Calculations on MgSb₂Te₄ (R3̄m, #166) with r²SCAN+rVV10 shifted to the HSE06 gap yield a static index of refraction (electronic only) of 4.56, an electronic dielectric constant of 20.8, a n(589 nm) of 5.63, an optical birefringence (λ → ∞) of 0.273, a birefringence at 589 nm of 0.910 and a direct optical absorption onset E_onset at 1 μm⁻¹ of 1.10 eV.

Calculations on PbTh2N2 (I4/mmm) with r²SCAN yield an imaginary part of the interband dielectric function at 0.5 eV of 82, an imaginary part of the interband dielectric function at 0.75 eV of 19, an imaginary part of the interband dielectric function at 1 eV of 5.8, an imaginary part of the interband dielectric function at 1.25 eV of 2.6, an imaginary part of the interband dielectric function at 1.5 eV of 2.0 and an imaginary part of the interband dielectric function at 2 eV of 1.1.

With r²SCAN, we obtain for Ti₄Mn₃Au (P4/mmm, #123) an average QTAIM atomic volume of Ti of 10.5 Å3, an average QTAIM atomic volume of Mn of 17.1 Å3 and an average QTAIM atomic volume of Au of 22.4 Å3.

With r²SCAN, we obtain for CuAuSeS₃ (P2₁/m, #11) a ratio of bulk to shear moduli (K/G) of 1.66, a P-wave velocity VP of 3.63 km/s, a speed of sound (transverse waves) of 2.09 km/s, a mean sound speed of 2.33 km/s, a T_Debye of 254 K and a κ_min of 0.58 W m⁻¹ K⁻¹.

Calculations on KLi₂Bi₃S₆ (C2/m, #12) with r²SCAN yield a K 3p PDOS per atom integrated over occupied states of 6.0, an occupied K 3p band centre relative to the VBM of -13.00 eV, a Bi 6s PDOS per atom integrated over occupied states of 2.0, an occupied Bi 6s band centre relative to the VBM of -9.84 eV, a Bi 6p PDOS per atom integrated over occupied states of 2.2 and a S 3p PDOS per atom integrated over occupied states of 4.9.

Calculations on SrCuSi (P6̄m2, #187) with r²SCAN yield a Cu 3d PDOS per atom integrated over occupied states of 9.7, a mean energy of the filled copper 3d states measured from the Fermi level of -3.11 eV, a Si 3p PDOS per atom integrated over occupied states of 3.8 and a mean energy of the filled silicon 3p states measured from the Fermi level of -1.82 eV.

Calculations on Ti₂NiOsSb₂ (I4̄2d, #122) with r²SCAN yield a DOS effective mass md* of the conduction band of 1.8 m₀, an effective density of states for electrons at T = 300 K of 5.9e+19 cm⁻³, an E_CB2 − E_CB1 of 0.00 eV, a valence-band hole effective mass of 0.89 m₀, a hole DOS mass mdh of 0.82 m₀ and a NV (300 K) of 1.9e+19 cm⁻³.

With r²SCAN+rVV10, we obtain for Sn₂GeI₆ (P3̄1m, #162) a formation energy relative to the convex hull of 5 meV per atom, an E_coh of 2.64 eV per atom, a calculated density of 5.06 g/cm3 and a ΔEf with SOC of -0.429 eV per atom.

Calculations on V3O7 (P1) with r²SCAN+U+rVV10 yield a computed band-gap energy of 0.6 eV.

With r²SCAN+rVV10, we obtain for Mg(H₂SO₄)₂(HSO₄)₂ (P2₁/c, #14) a hole effective mass along [100] of 5.6 m₀ and a hole effective mass along the b axis of 22 m₀.

With HSE, we obtain for Lu₂Nb₂O₇ (Fd3̄m, #227) a computed band-gap energy of 1.1 eV.

Calculations on CuPd₂Se₄ (Fd3̄m, #227) with r²SCAN yield a nearest-neighbour bond length d(Cu–Se) of 2.41 angstrom and a nearest-neighbour bond length d(Pd–Se) of 2.54 angstrom.

Calculations on K₂NaMoF₆ (Fm3̄m, #225) with r²SCAN+U shifted to the HSE06 gap yield a static index of refraction (electronic only) of 1.49, an electronic dielectric constant of 2.21, a n(589 nm) of 1.50, an Abbe number of 69, a direct optical absorption onset E_onset at 1 μm⁻¹ of 7.88 eV and a computed optical absorption onset relative to Eg of 3.58 eV.

With r²SCAN+U shifted to the HSE06 gap, we obtain for Bi₂NiTcO₆ (P2₁/c, #14) a n(589 nm) at 14° from c of 2.70, a n (E ∥ b, λ = 589 nm) of 2.71 and an index of refraction at 589 nm along a principal axis tilted 21° from a of 2.74.

With r²SCAN, we obtain for Ti₂NiAs₂ (P6₃/mmc, #194) an imaginary part of the interband dielectric function at 0.5 eV of 73, an imaginary part of the interband dielectric function at 0.75 eV of 50, an imaginary part of the interband dielectric function at 1 eV of 36, an imaginary part of the interband dielectric function at 1.25 eV of 27, an imaginary part of the interband dielectric function at 1.5 eV of 22 and an imaginary part of the interband dielectric function at 2 eV of 19.

Calculations on Y₂NiCu₃Ge₄ (P4̄m2, #115) with r²SCAN yield an ωp of 4.94 eV, an RMS Fermi velocity of 6.42 ×10⁵ m/s, a figure of merit ρ0λ of 13.6 ×10⁻¹⁶ Ω m², an ωp,min of 4.27 eV, a largest principal plasma frequency of 5.25 eV and a ρλ product along the best axis of 12.0 ×10⁻¹⁶ Ω m².

With r²SCAN+rVV10, we obtain for Mn2TaTe6 (C2/m) a Fermi-level density of states of 0.39 per eV per atom.

With r²SCAN, we obtain for Li₃TlIn₂O₆ (C2/m, #12) a volume of 11 Å3/atom.

With r²SCAN+rVV10, we obtain for YMgScSe₄ (Imma, #74) an incompressibility of 61 GPa.

With r²SCAN, we obtain for Ag7Te (Fm-3m) a D(EF) with spin-orbit interaction of 0.26 per eV per atom.

With r²SCAN, we obtain for Y₆Mg₂₃As (Fm3̄m, #225) an ε′(633 nm) of -11 and an Im(ε) at 633 nm of 23.

Calculations on Y3Ir2In4 (P-6) with r²SCAN yield an Y 4d PDOS per atom integrated over occupied states of 2.0, a mean energy of the filled yttrium 4d states measured from the Fermi level of -2.29 eV, an Ir 5d PDOS per atom integrated over occupied states of 8.1, a mean energy of the filled iridium 5d states measured from the Fermi level of -2.31 eV, an In 5s PDOS per atom integrated over occupied states of 1.1 and a mean energy of the filled indium 5s states measured from the Fermi level of -5.93 eV.

Calculations on LaAuS₂ (Pc, #7) with r²SCAN with spin–orbit coupling yield a SOC-induced valence-band spin splitting of 0.00 meV, a valence-band linear Rashba/Dresselhaus spin-splitting coefficient of 0.06 eV Å, a SOC-induced conduction-band spin splitting of 0.00 meV and a conduction-band spin-splitting coefficient α of 0.08 eV Å.

With r²SCAN, we obtain for ZrNbRu2 (P4/mmm) a color coordinate L* of 78, a CIELAB a* of -1, a b* of -2 and a C* (CIELAB color) of 2.